Simulation summary

EAM (force field) gives Ni₄Au [C2/m, no. 12] (fixed Pt₄Au cell) (remark: without LO-TO splitting) a highest-frequency Γ mode without LO–TO splitting of 146 cm-1.
MACE-MPA-0 (machine-learned potential) predicts that Ta₄W [R3̄m, no. 166] (remark: without LO-TO splitting) has a highest-frequency Γ mode without LO–TO splitting of 154 cm-1.
MACE-MPA-0 (machine-learned potential) predicts that Ti₂V₃Mn [R3̄m, no. 166] (remark: without LO-TO splitting) has a highest-frequency Γ mode without LO–TO splitting of 221 cm-1.
r2SCAN+D3(BJ) predicts that YSbOS₂ [P4/nmm, no. 129] (remark: without LO-TO splitting) has a highest-frequency Γ mode without LO–TO splitting of 548 cm-1.
rev-vdW-DF2 gives SrCaAu₂Ga₂ [P3̄m1, no. 164] (remark: without LO-TO splitting) a highest-frequency Γ mode without LO–TO splitting of 197 cm-1.
r²SCAN gives FrGaO2 [I-42d] (-3.6% biaxial strain in the (001) plane) (remark: without LO-TO splitting) a highest-frequency Γ mode without LO–TO splitting of 849 cm-1.
rev-vdW-DF2 gives Sr₂CdI₆ [P3̄1m, no. 162] (at 1.5 GPa) (remark: without LO-TO splitting) a highest-frequency Γ mode without LO–TO splitting of 156 cm-1.
r²SCAN gives Hf₂InN [P6₃/mmc, no. 194] (+3% (112̄0) biaxial strain) (remark: without LO-TO splitting) a highest-frequency Γ mode without LO–TO splitting of 527 cm-1.
HSE predicts that Zr₃CuZn₂ [P4/mmm, no. 123] (remark: without LO-TO splitting) has a highest-frequency Γ mode without LO–TO splitting of 187 cm-1.
r²SCAN predicts that Sc₂O₂S (scandium oxysulphide) [P3̄m1, no. 164] (remark: without LO-TO splitting) has a highest-frequency Γ mode without LO–TO splitting of 517 cm-1.
GGA-PBEsol predicts that Ge2AlTaO6 [Pmm2] (remark: without LO-TO splitting) has a highest-frequency Γ mode without LO–TO splitting of 760 cm-1.
GGA-PBEsol predicts that LiAlSe2 [I4/mcm] (remark: without LO-TO splitting) has a highest-frequency Γ mode without LO–TO splitting of 403 cm-1.